Calculated properties

- clean GaAs(110), reaction H2O(g) → OH* + H* (dissociative adsorption; OH goes to the Ga atom and H to the As atom) at two bonded surface atoms (bare Ga and bare As), 1.35 nm² cell: r²SCAN+rVV10 Bader partial charge of the reacting arsenic atom at the transition state -0.53 e, Bader partial charge of the reacting gallium atom at the transition state 1.02 e, Bader partial charge of the reacting oxygen atom at the transition state -1.17 e, Bader partial charge of the reacting hydrogen atom at the transition state 0.11 e
- non-crystalline In–Ga–Zn oxide with [In]:[Ga]:[Zn] = 2:1:3, Zn atom (with a share of the trapped electrons; neighbours O at 1.95 and 2.04 Å; H at 1.74 Å; nearest metal In at 2.57 Å; 1.15 Å from the defect) at an O vacancy holding one H (charge -1; as H on metal; the missing O was bonded to 1 In and 2 Zn; nearest metals Zn at 1.2 Å, In at 1.8 Å, Zn at 2.0 Å, Zn at 3.2 Å and Zn at 3.3 Å): r²SCAN (remark: a learned potential made the glass; it may ionize in a larger cell; metals trap two of the electrons, and in HSE06 such forms are almost never as stable as charge +1) increase in s-electron count within the atomic sphere relative to the same atom without the defect 0.07
- non-crystalline In–Ga–Zn oxide with [In]:[Ga]:[Zn] = 1:3:6, O atom (bonded to 1 Ga and 3 Zn; 3.63 Å from the defect) at interstitial H (charge -1; as H on metal; nearest metals Zn at 1.6 Å, Zn at 1.7 Å, Zn at 2.9 Å, Zn at 3.1 Å and Zn at 3.2 Å): LAK on r²SCAN geometries (remark: such values missed their lab check; a learned potential made the glass; usually not the lowest form at this charge; includes a lasting rearrangement of the glass; the sign means little, as η is near 1) nuclear quadrupole coupling constant C_Q of ¹⁷O -3.58 MHz
- SrF<sub>2</sub> in #225, cubic fluorite, shear plane (001), shear direction [100], all other σ<sub>ij</sub> = 0: GGA-PBEsol τ<sub>true</sub>(γ = 1.4%) 0.44 GPa, τ<sub>true</sub>(γ = 3.5%) 1.10 GPa, τ<sub>true</sub>(γ = 7%) 2.21 GPa, τ<sub>true</sub>(γ = 10.5%) 3.31 GPa, τ<sub>true</sub>(γ = 14%) 4.39 GPa, τ<sub>true</sub>(γ = 17.5%) 5.47 GPa